First-principles data

## Cs5In(P2Se6)2 [P42/m]
HSE06 results
calculated least direct gap: 2.10 eV
calculated band gap with spin-orbit coupling: 2.09 eV

## CrNi6Cu intermetallic [P4/mmm]
r²SCAN results
site moments (Cr): -2.38 μB

## calcium gallium silicide (Ca4Ga2Si5) [P2/m]
r²SCAN results
mean Bader basin volume (Ca): 14.3 Å³
mean Bader basin volume (Ga): 23.7 Å³
mean Bader basin volume (Si): 27.1 Å³

## NaTl2GdF6 [I4/m]
r²SCAN results
mean Bader charge (Na): 0.90 e
mean Bader charge (Tl): 0.87 e
mean Bader charge (Gd): 2.29 e
mean Bader charge (F): -0.82 e

## C7H14O6 [C2]
r2SCAN+rVV10 results
bulk over shear modulus: 2.03
longitudinal sound speed: 4.34 km/s
transverse sound speed: 2.37 km/s
mean sound speed: 2.64 km/s
Debye temperature: 401 K
minimum lattice thermal conductivity: 1.3 W/(m K)

## Ca2Ni3Sn2 intermetallic [Pmma]
r²SCAN results
nearest neighbours (Ni–Sn): 2.48 Å
nearest neighbours (Ni–Ni): 2.64 Å
nearest neighbours (Ca–Ni): 2.75 Å
nearest neighbours (Ca–Sn): 3.16 Å

## Pd2RhSn intermetallic [P4/mmm]
r²SCAN results
unscreened plasma energy of free electrons: 4.44 eV
least unscreened plasma energy over polarisations: 3.84 eV
lowest plasmon: 18.56 eV
plasmonic quality −ε1/ε2 at 633 nm: 0.12
sunlight absorbed by an opaque piece: 38 %
daylight through a 10 nm film: 18 %

## K2TeO2F4 [I4/m]
r²SCAN results
electron effective mass: 0.94 electron masses